{"formula": "substitutional W on an Ga site with added H near the amorphous SiO2/amorphous InGaZnO4 interface", "case": "within non-crystalline InGaZnO4, 6.1 Å from interface no. 1", "xc": "HISS", "remark": "one site in one model; includes a wider rearrangement of the stack; an unsure charge correction; the passivant doesn't stay bonded at the defect; not checked against measurements", "binding energy (positive if bound) relative to a free H atom (charge +3 before and after) [eV]": 2.86, "binding energy (positive if bound) relative to a free H atom (Fermi level at the VBM of amorphous InGaZnO4) [eV]": 5.66, "binding energy (positive if bound) relative to a free H atom (Fermi level at mid-gap of amorphous InGaZnO4) [eV]": 3.88}